Q: What does rVV10 give for a two-dimensional crystal of AgBrCl (space group Cm, monoclinic) (2 layers) (remark: doubtful)?
A: The vacuum work function is 6.5 eV.

Task: estimate the DFT-HSE06 result for a (100) film of TiNb2Ga2 (about 14 Å thick (on the ordered crystal's own axes), with Ge for the outermost Ga) (remark: doubtful).
Answer: vacuum work function 4.2 eV

Task: estimate the DFT (LDA) result for the (001) surface of YScN₂ (space group I4₁/amd, tetragonal) (13.9 Å film).
Answer: vacuum work function 3.6 eV

Task: estimate the DFT-r2SCAN result for a (110)-cut slab of Sr₄Ca₃ (about 10 Å thick ({110} on the underlying cubic axes), with Sc for the outermost Ca).
Answer: vacuum work function 2.6 eV

Q: What does r2SCAN+SOC give for the (010) surface of Zr2Pt2Ga (space group C2/c) (8.4 Å film)?
A: The vacuum work function is 3.7 eV.

Q: What does r2SCAN+D3(BJ) give for a two-dimensional crystal of WV₃Se₈ (space group Cm, monoclinic) (2 layers)?
A: The vacuum work function is 5.6 eV.

Task: estimate the DFT-PBEsol result for the (110) surface of NiAlP (space group F4̄3m, cubic) (3.8 Å film).
Answer: vacuum work function 4.5 eV

Task: estimate the r2SCAN+SOC result for the (110) surface of TiPt₂Al (space group P4/mmm, tetragonal) (4.0 Å film).
Answer: vacuum work function 4.6 eV

Task: estimate the DFT-PBEsol result for the (110) surface of Hf₂ZrCoCu₂Al₃ (space group Amm2, orthorhombic) (7.5 Å film).
Answer: vacuum work function 4.0 eV

Q: What does DFT-HSE06 give for the (010) surface of Hf₂ZnSi (space group P2₁/m, monoclinic) (9.2 Å film)?
A: The vacuum work function is 4.0 eV.

Q: What does mBEEF give for a (110)-cut slab of CaSc₄Pd₅ (about 9 Å thick (on the ordered crystal's own axes), with La for the outermost Ca)?
A: The vacuum work function is 3.4 eV.

Task: estimate the r2SCAN+D3(BJ)-ATM result for the (110) surface of Sr₂Ir (space group Fm3̄m, cubic) (12.6 Å film).
Answer: vacuum work function 2.8 eV

Q: What does DFT-PBEsol give for the (100) surface of PdNiP (space group P4/nmm) (7.1 Å film)?
A: The vacuum work function is 5.1 eV.

Q: What does DFT-HSE06 give for a (10-10) film of BaSr (about 11 Å thick, with Cs for the outermost Ba)?
A: The vacuum work function is 2.2 eV.

Task: estimate the r2SCAN+D3(BJ)+SOC result for the (001) surface of SrPtGe (space group P2₁3, cubic) (9.9 Å film).
Answer: vacuum work function 3.3 eV

Task: estimate the DFT-HSE06 result for the (100) surface of Pt2CuGa (space group I4/mmm) (7.9 Å film).
Answer: vacuum work function 4.9 eV

Q: What does DFT-HSE06 give for the (100) surface of TaWN (space group P4/nmm, tetragonal) (6.1 Å film)?
A: The vacuum work function is 3.7 eV.

Task: estimate the DFT-r2SCAN result for the (010) surface of RuRh2Pt6 (space group C2/m) (3.9 Å film).
Answer: vacuum work function 5.6 eV

Task: estimate the r2SCAN+D3(BJ)-ATM result for the (001) surface of Ta₁₀W (space group C2/m, monoclinic) (18.5 Å film).
Answer: vacuum work function 3.9 eV

Task: estimate the DFT-r2SCAN result for the (110) surface of Ti4MoCo3 (space group P4/mmm) (6.4 Å film).
Answer: vacuum work function 4.3 eV

Q: What does DFT-HSE06 give for the (0001) surface of Ta₂W₅ (space group R3̄m, rhombohedral) (19.3 Å film)?
A: The vacuum work function is 4.2 eV.

Q: What does DFT-HSE06 give for the (101̄0) surface of CaCu₂Si (space group R3̄m, rhombohedral) (3.5 Å film) (remark: doubtful)?
A: The vacuum work function is 3.1 eV.

Task: estimate the DFT-HSE06 result for the (100) surface of Au2Zn2In (space group P4/mbm) (3.9 Å film).
Answer: vacuum work function 4.4 eV

Task: estimate the N12 result for the (110) surface of WMo₂Ge₄Si₂ (space group Fmm2, orthorhombic) (8.0 Å film).
Answer: vacuum work function 4.4 eV